clean MgO(100) surface, surface Mg atom (bonded to 5 O, and to N of the adsorbate; 0.1 Å above the adsorbate-free surface's top heavy atom; Mg-O 2.07 to 2.22 Å, Mg-adsorbate N 2.18 Å; one of 2 alike) beside intact adsorbed W(NtBu)2(NMe2)2, θ = 0.57 nm⁻² by r2SCAN ΔSCF on r2SCAN+rVV10 geometries (remark: its lab check passed, but had no case like this) -> core-level Mg 2p3/2 binding-energy shift (relative to the substrate's own line) 0.16 eV, initial-state part of the Mg 2p3/2 shift (relative to the substrate's own line) 0.16 eV, final-state (screening) part of the Mg 2p3/2 shift (relative to the substrate's own line) 0.00 eV